Relaxed structures from a DFT study of Na on Cd's site next to interstitial H in CdTe (F-43m)

They can include metastable forms, forms that only their symmetry keeps from distorting, and reference structures, such as a clean host or a free molecule. Many lattices were held, and may come from another functional. Learned potentials proposed many of the starting structures, and made any amorphous part.

A supercell with the defect (31 Cd, 1 H, 1 Na and 32 Te atoms), relaxed in r2SCAN:
65
Lattice="0 0 13.1147 0 13.1149 0 -13.1149 0 0" pbc="T T T"
Cd -9.807 3.326 0.221
H -0.841 12.321 0.794
Te -4.943 1.67 1.608
Te -1.645 4.906 1.648
Te -11.445 8.177 1.607
Te -4.898 8.214 1.635
Te -8.211 11.472 1.643
Te -11.513 1.611 1.678
Te -8.126 4.985 1.691
Te -1.776 11.349 1.766
Cd -9.822 0.06 3.262
Cd -3.339 0.136 3.328
Cd -13.07 3.302 3.267
Cd -6.552 3.278 3.309
Cd -9.844 6.572 3.304
Cd -3.268 6.562 3.264
Cd -12.988 9.797 3.318
Cd -6.563 9.856 3.259
Te -1.609 1.666 4.941
Te -11.455 4.915 4.948
Te -4.909 4.936 4.919
Te -8.173 8.2 4.915
Te -1.627 8.217 4.898
Te -11.445 11.507 4.938
Te -4.898 11.48 4.9
Te -8.195 1.654 4.953
Cd -6.525 0.024 6.531
Cd -13.095 6.587 6.528
Cd -9.844 9.811 6.542
Cd -0.002 0.004 6.595
Cd -9.872 3.249 6.616
Cd -3.307 3.275 6.553
Cd -6.571 6.548 6.567
Cd -3.268 9.851 6.553
Te -1.679 4.975 8.139
Te -8.126 11.424 8.13
Te -4.938 1.652 8.21
Te -8.205 4.905 8.21
Te -11.455 8.167 8.199
Te -4.909 8.195 8.179
Te -1.645 11.467 8.209
Te -11.494 1.614 8.295
Cd -3.257 0.054 9.829
Cd -0.224 3.3 9.815
Cd -3.307 6.562 9.839
Cd -13.07 9.848 9.813
Cd -6.552 9.806 9.837
Cd -9.807 12.894 9.788
Cd -6.62 3.247 9.867
Cd -9.872 6.499 9.866
Te -1.609 8.174 11.449
Te -4.943 11.507 11.445
Te -8.299 1.618 11.496
Te -1.65 1.573 11.542
Te -11.494 4.82 11.501
Te -4.938 4.905 11.463
Te -8.195 8.162 11.461
Te -11.513 11.436 11.504
Na -11.795 1.286 11.829
Cd -3.339 9.786 12.979
Cd -6.606 0.008 13.107
Cd -3.257 3.286 13.06
Cd -0.002 6.519 13.111
Cd -6.525 6.584 13.091
Cd -9.822 9.853 13.055

A supercell with the defect (31 Cd, 1 H, 1 Na and 32 Te atoms), relaxed in HSE06:
65
Lattice="0 0 13.1147 0 13.1149 0 -13.1149 0 0" pbc="T T T"
Cd -9.8 3.33 0.2
H -0.838 12.307 0.808
Te -4.941 1.668 1.611
Te -1.643 4.909 1.647
Te -11.446 8.178 1.612
Te -4.901 8.212 1.637
Te -8.207 11.472 1.643
Te -11.486 1.635 1.698
Te -8.128 4.984 1.689
Te -1.781 11.339 1.775
Cd -9.818 0.051 3.269
Cd -3.341 0.131 3.332
Cd -13.076 3.304 3.272
Cd -6.553 3.279 3.307
Cd -9.841 6.57 3.304
Cd -3.268 6.56 3.265
Cd -12.993 9.788 3.327
Cd -6.563 9.854 3.261
Te -1.612 1.664 4.941
Te -11.456 4.919 4.948
Te -4.911 4.935 4.918
Te -8.175 8.199 4.916
Te -1.631 8.212 4.903
Te -11.446 11.503 4.937
Te -4.901 11.478 4.903
Te -8.192 1.654 4.951
Cd -6.528 0.021 6.532
Cd -13.095 6.584 6.53
Cd -9.841 9.811 6.545
Cd 0.001 0.005 6.593
Cd -9.866 3.253 6.61
Cd -3.306 3.278 6.553
Cd -6.569 6.549 6.566
Cd -3.268 9.851 6.555
Te -1.679 4.977 8.137
Te -8.128 11.426 8.13
Te -4.941 1.653 8.204
Te -8.204 4.907 8.208
Te -11.456 8.167 8.196
Te -4.91 8.197 8.18
Te -1.643 11.468 8.206
Te -11.491 1.618 8.287
Cd -3.266 0.047 9.821
Cd -0.203 3.31 9.805
Cd -3.306 6.562 9.837
Cd -13.076 9.842 9.811
Cd -6.553 9.808 9.836
Cd -9.8 12.915 9.785
Cd -6.615 3.251 9.864
Cd -9.866 6.505 9.861
Te -4.941 11.504 11.447
Te -8.292 1.62 11.494
Te -1.677 1.607 11.507
Te -11.491 4.828 11.497
Te -4.941 4.911 11.462
Te -8.192 8.164 11.461
Te -1.612 8.174 11.45
Te -11.486 11.417 11.48
Na -11.863 1.226 11.889
Cd -3.341 9.783 12.984
Cd -6.601 0.009 13.106
Cd -3.266 3.294 13.068
Cd 0.001 6.522 13.11
Cd -6.529 6.583 13.093
Cd -9.818 9.846 13.064

A supercell with the defect (31 Cd, 1 H, 1 Na and 32 Te atoms), relaxed in PBEsol:
65
Lattice="0 0 13.1147 0 13.1149 0 -13.1149 0 0" pbc="T T T"
Cd -9.8 3.333 0.19
H -0.878 12.3 0.815
Te -4.94 1.668 1.613
Te -1.641 4.909 1.647
Te -11.445 8.18 1.611
Te -4.909 8.203 1.64
Te -8.207 11.474 1.641
Te -11.473 1.651 1.713
Te -8.129 4.983 1.687
Te -1.814 11.311 1.804
Cd -9.81 0.053 3.274
Cd -3.353 0.126 3.343
Cd -13.076 3.313 3.28
Cd -6.552 3.281 3.305
Cd -9.84 6.573 3.3
Cd -3.268 6.559 3.265
Cd -12.997 9.784 3.33
Cd -6.565 9.855 3.26
Te -1.612 1.665 4.939
Te -11.453 4.924 4.949
Te -4.909 4.934 4.92
Te -8.174 8.199 4.916
Te -1.632 8.207 4.908
Te -11.445 11.504 4.935
Te -4.909 11.475 4.912
Te -8.187 1.656 4.953
Cd -6.532 0.024 6.537
Cd -13.096 6.582 6.533
Cd -9.84 9.815 6.542
Cd -0.001 0.005 6.589
Cd -9.863 3.258 6.605
Cd -3.303 3.279 6.553
Cd -6.567 6.551 6.564
Cd -3.268 9.85 6.556
Te -1.675 4.973 8.141
Te -8.129 11.428 8.132
Te -4.939 1.654 8.202
Te -8.201 4.908 8.207
Te -11.453 8.166 8.191
Te -4.909 8.195 8.181
Te -1.642 11.468 8.206
Te -11.488 1.619 8.277
Cd -3.27 0.047 9.816
Cd -0.193 3.307 9.808
Cd -3.303 6.562 9.836
Cd -13.076 9.835 9.802
Cd -6.552 9.81 9.834
Cd -9.8 12.925 9.782
Cd -6.61 3.255 9.86
Cd -9.863 6.51 9.856
Te -4.94 11.502 11.447
Te -8.283 1.623 11.492
Te -1.685 1.613 11.502
Te -11.489 4.837 11.495
Te -4.939 4.913 11.461
Te -8.187 8.162 11.459
Te -1.612 8.176 11.45
Te -11.473 11.402 11.463
Na -11.856 1.223 11.892
Cd -3.353 9.772 12.989
Cd -6.598 0.009 13.106
Cd -3.27 3.299 13.068
Cd -0.001 6.526 13.11
Cd -6.532 6.578 13.091
Cd -9.81 9.841 13.062

A supercell with the defect (31 Cd, 1 H, 1 Na and 32 Te atoms), relaxed in RPBE:
65
Lattice="0 0 13.1147 0 13.1149 0 -13.1149 0 0" pbc="T T T"
Cd -9.822 3.317 0.278
H -0.817 12.37 0.745
Te -11.584 1.546 1.629
Te -4.95 1.675 1.597
Te -11.44 8.176 1.595
Te -4.887 8.227 1.626
Te -8.223 11.471 1.644
Te -1.647 4.898 1.651
Te -8.12 4.991 1.702
Te -1.748 11.382 1.733
Cd -9.836 0.08 3.244
Cd -3.324 0.15 3.309
Cd -13.056 3.289 3.254
Cd -6.548 3.273 3.318
Cd -9.85 6.578 3.309
Cd -3.264 6.57 3.261
Cd -12.973 9.82 3.295
Cd -6.558 9.861 3.253
Te -1.601 1.67 4.944
Te -11.453 4.905 4.949
Te -4.905 4.941 4.92
Te -8.168 8.203 4.912
Te -1.616 8.232 4.883
Te -11.44 11.52 4.939
Te -4.887 11.489 4.888
Te -8.206 1.655 4.954
Cd -6.517 0.027 6.527
Cd -13.095 6.593 6.522
Cd -9.85 9.806 6.537
Cd -3.264 9.854 6.545
Cd -0.004 0.002 6.605
Cd -9.883 3.239 6.635
Cd -3.313 3.269 6.553
Cd -6.574 6.546 6.569
Te -1.683 4.976 8.139
Te -8.12 11.413 8.124
Te -4.934 1.649 8.226
Te -8.206 4.902 8.213
Te -11.453 8.166 8.209
Te -4.905 8.195 8.174
Te -1.647 11.464 8.217
Te -11.501 1.608 8.317
Cd -3.234 0.068 9.849
Cd -0.281 3.279 9.836
Cd -3.313 6.562 9.846
Cd -6.548 9.797 9.842
Cd -13.056 9.861 9.825
Cd -9.822 12.837 9.798
Cd -6.636 3.236 9.879
Cd -9.883 6.48 9.875
Te -1.601 8.171 11.445
Te -4.95 11.518 11.439
Te -8.324 1.614 11.5
Te -11.501 4.797 11.507
Te -4.934 4.889 11.466
Te -8.206 8.161 11.46
Te -1.592 1.492 11.622
Te -11.584 11.486 11.569
Na -11.686 1.387 11.727
Cd -3.234 3.266 13.047
Cd -3.324 9.806 12.964
Cd -9.836 9.871 13.035
Cd -6.619 0.008 13.107
Cd -0.004 6.51 13.113
Cd -6.517 6.588 13.088
